Simulation summary

HgPb5S6 in C2/m, no. 12, +0.8% biaxial strain in the (001) plane by r²SCAN → harmonic mean of the directional hole effective masses 0.445 m0, energy difference ΔE with respect to the unstrained lattice 0.708 meV per atom, direction-averaged in-plane stress σip (positive for tension) 0.576 GPa
GeF2O3S2 in P3_121, no. 152 by rev-vdW-DF2 → harmonic mean of the directional hole effective masses 1.271 m0
Rb2SrSn2S4 in C2/m by SG4 (remark: doubtful) → harmonic mean of the directional hole effective masses 0.551 m0
Pb4SSe3 in Cmmm, no. 65 by M06-SX (remark: doubtful) → harmonic mean of the directional hole effective masses 0.148 m0
Sn3Ge3Cl16 in P1, no. 1 by rVV10 → harmonic mean of the directional hole effective masses 1.506 m0
C8H18N2O4 in C2/m, no. 12 by vdW-DF-C09 (remark: doubtful) → harmonic mean of the directional hole effective masses 4.133 m0
In4Si3GeO14 in R-3m by GGA-PBEsol → harmonic mean of the directional hole effective masses 3.048 m0, median optical transition energy 9.656 eV
Al2YInN4 in P3m1, no. 156 by DFT-LDA → harmonic mean of the directional hole effective masses 0.488 m0
SrAl2TiO6 in R32 by optB88-vdW → harmonic mean of the directional hole effective masses 1.323 m0
Si3TeO8 in C2, no. 5 by SCAN+rVV10 (remark: doubtful) → harmonic mean of the directional hole effective masses 2.607 m0
C10H6Te2 in P-1, no. 2, at 0.5 GPa by PBEsol+D3(BJ) → harmonic mean of the directional hole effective masses 1.843 m0
AlAsSiS in P3m1, no. 156, -1% biaxial strain in the (0001) plane by rev-vdW-DF2 → harmonic mean of the directional hole effective masses 0.442 m0, median optical transition energy 4.537 eV, energy difference ΔE with respect to the unstrained lattice 2.068 meV per atom, direction-averaged in-plane stress σip (positive for tension) -1.448 GPa
C5H7N11O6 in P-1, no. 2, at 2 GPa by TM (remark: doubtful) → harmonic mean of the directional hole effective masses 9.029 m0
CdNa2STe in P3m1, no. 156 by PBEsol+D3 → harmonic mean of the directional hole effective masses 0.331 m0, GH 16.78 GPa, polycrystalline Young's modulus (Hill) 43.52 GPa, c11 63.62 GPa, c12 33.49 GPa
HfAg2SeO6 in Fm-3m, no. 225 by GGA-PBEsol (remark: doubtful: two programs disagree under PBEsol) → harmonic mean of the directional hole effective masses 2.560 m0
C16H28CuN2O2 in C2/c, -0.75% biaxial strain in the (100) plane by HSE06+D3 (remark: doubtful) → harmonic mean of the directional hole effective masses 5.393 m0
C10H12N2 in P2_1/c, no. 14, at 1.5 GPa by r2SCAN+D3(BJ) → harmonic mean of the directional hole effective masses 1.579 m0
RhBa3C3N3 in P6_3/m, no. 176, +1.6% uniaxial strain along [11-20] by GGA-PBEsol → harmonic mean of the directional hole effective masses 1.342 m0, energy difference ΔE with respect to the unstrained lattice 0.943 meV per atom, stress along the uniaxial loading direction (positive for tension) 1.016 GPa
NbLi7O6 in R3, no. 146, +2% biaxial strain in the (11-20) plane, other dimensions held by DFT-LDA → harmonic mean of the directional hole effective masses 1.208 m0, energy difference ΔE with respect to the unstrained lattice 5.492 meV per atom, direction-averaged in-plane stress σip (positive for tension) 4.590 GPa
InCuSi2O6 in R3, no. 146, -0.5% biaxial strain in the (0001) plane by r²SCAN (remark: doubtful) → harmonic mean of the directional hole effective masses 4.778 m0
Hg2Zn3MgS2Se4 in Cm, no. 8 by PBEsol+D3(BJ) → harmonic mean of the directional hole effective masses 0.170 m0
MnLaSbO6 in P312, no. 149 by GGA-PBEsol (remark: doubtful) → harmonic mean of the directional hole effective masses 4.474 m0
TiSnPt2S8 in C2/m, -0.8% uniaxial strain along [001] by GFN1-xTB (tight binding) → harmonic mean of the directional hole effective masses 0.628 m0, energy difference ΔE with respect to the unstrained lattice 0.188 meV per atom, stress along the uniaxial loading direction (positive for tension) -0.372 GPa
Bi3S3O2 in I4/mmm, no. 139, at 1 GPa by rev-vdW-DF2 (remark: doubtful: the gap is so narrow that the bands may be inverted) → harmonic mean of the directional hole effective masses 0.842 m0
Ga2Cu2SiGeSe8 in C2, no. 5 by GGA-PBEsol → harmonic mean of the directional hole effective masses 0.290 m0
ZrSrBaS4 in P2_1/m, no. 11 by GGA-PBEsol → harmonic mean of the directional hole effective masses 1.264 m0
AuK3Cs2O2Te in P-4m2, no. 115 by GGA-PBEsol (remark: doubtful) → harmonic mean of the directional hole effective masses 1.634 m0
Ga2Se2Te in I4_1md, no. 109 by r2SCAN+D3(BJ) (remark: doubtful) → harmonic mean of the directional hole effective masses 0.502 m0
BiAuRb2 in Cmcm, no. 63 by GGA-PBEsol (remark: doubtful) → harmonic mean of the directional hole effective masses 1.179 m0
GeAs4S7 in P-3m1, no. 164, on the lattice of GeSb4S7 by TASK → harmonic mean of the directional hole effective masses 1.087 m0
Al5B2P5As2 in Imm2, no. 44 by r²SCAN → harmonic mean of the directional hole effective masses 0.408 m0
zinc metasilicate in Pnma, no. 62 by r²SCAN → harmonic mean of the directional hole effective masses 1.963 m0, median optical transition energy 12.80 eV